We ran mBJ on calcite-type aluminium orthoborate (R-3c) and found that its theoretical largest gap near EF is 8.309 eV and its theoretical HOMO-LUMO gap is 8.309 eV.
When a neutral Al-on-P antisite (site 2 of 2) in Al2PAs (R3m) (32-atom cell, from the pure elements) is calculated with PBE+D3(BJ) (remark: doubtful: it includes the strain energy of another functional's geometry), the ΔEf is 4.08 eV.
We ran WC on a Rb dopant on a K site (19-fold site) in ordered KAg4Te1.5Se1.5 (Pmm2) (substitution level 1/4) and found that its electronic DOS in a window of about ±0.4 eV centered on the Fermi energy is 0.348 states/eV per atom.
We ran rev-vdW-DF2 on the (11-20) surface of HfZrCN (R3m) (4.9 Å film) (remark: doubtful: it includes the strain energy of another functional's geometry) and found that its E_surf is 3.66 J/m^2.
We ran PET-OMAD-S (machine-learned potential) on a (110) slab of HfMoN2O2 (C2/m) (3.7-Å-thick slab) (remark: doubtful: the cells may differ in a second way, such as a distortion that only some of them made, so their differences needn't come from the stated change) and found that its E_surf is 0.64 J/m^2.
We ran DFT-PBE on TiVSi2 (Cmmm) and found that its electronic DOS in a window of about ±0.2 eV centered on the Fermi energy is 0.623 states/eV per atom.
We ran DFT-r2SCAN on the (0001) surface of ThCd3 (P63/mmc) (9.8 Å film) and found that its E_surf is 0.99 J/m^2.
We ran DFT (LDA) on a Ta dopant on a Nb site in NbMoS4 (Cm) (with 25% tantalum) (remark: doubtful) and found that its electronic DOS in a window of about ±0.4 eV centered on the Fermi energy is 0.433 states/eV per atom.